First-principles data

Q: What does RPBE ΔSCF on r²SCAN+rVV10 geometries give for a Zn atom (bonded to 2 C, and to Ru of the surface) of intact adsorbed ZnEt2 on Ru(0001), with a quarter layer of O in hcp hollows (2×2) (coverage 0.57 per nm²) (remark: not checked against measurements; at best metastable, as a reacted form is lower)?
A: The core-level Zn 2p3/2 binding-energy shift (relative to Zn bonded to 2 C in gaseous ZnEt2, after adding the adsorbate-free surface's work function) is -1.94 eV.

Task: estimate the HSE06 ΔSCF on r²SCAN+rVV10 geometries result for a surface Zn atom (bonded to 4 O; 1.3 Å below the adsorbate-free surface's top heavy atom; Zn-O 1.93 to 2.02 Å) beside reacted SiH4 (split into SiH3 (on O) and H (on Zn)) on hydroxylated wurtzite ZnO(0001) with a bridging OH density of 5.6 × 10¹⁴ cm⁻² (coverage 0.92 per nm²) (remark: its lab check passed, but had no case like this; the slab has an unscreened polarization field; the slab's own field lowers the top's lines by roughly 0.2 eV against the substrate's; other products may be lower).
Answer: core-level Zn 2p3/2 binding-energy shift (relative to the substrate's own line) 0.04 eV

Q: What does r²SCAN ΔSCF on r²SCAN+rVV10 geometries give for a Zn atom (bonded to 3 O of the surface) of the adsorbed product of the step O-H* + O-ZnEt* → (O)2Zn* + C2H6 (earlier: ZnEt2 binds at O-H and loses Et as C2H6) on amorphous InGaZnO4 with a surface OH density of 6.9 nm⁻² (coverage 0.86 per nm²) (remark: not checked against measurements; one small patch, and a learned potential made the glass; the surface is metastable, as it has a lower form; the product may have lower forms)?
A: The core-level Zn 2p3/2 binding-energy shift (relative to Zn bonded to 2 C in gaseous ZnEt2) is -1.16 eV, the initial-state part of the Zn 2p3/2 shift (relative to Zn bonded to 2 C in gaseous ZnEt2) is -0.48 eV and the final-state (screening) part of the Zn 2p3/2 shift (relative to Zn bonded to 2 C in gaseous ZnEt2) is -0.68 eV.

Q: What does r²SCAN ΔSCF on r²SCAN+rVV10 geometries give for a surface Zn atom (bonded to 3 S, and to O of the adsorbate; 0.3 Å below the adsorbate-free surface's top heavy atom) beside intact adsorbed acetic acid on bare zinc-blende ZnS(110) (coverage 0.82 per nm²) (remark: its lab check passed, but had no case like this)?
A: The core-level Zn 2p3/2 binding-energy shift (relative to the substrate's own line) is -0.21 eV, the initial-state part of the Zn 2p3/2 shift (relative to the substrate's own line) is -0.60 eV and the final-state (screening) part of the Zn 2p3/2 shift (relative to the substrate's own line) is 0.39 eV.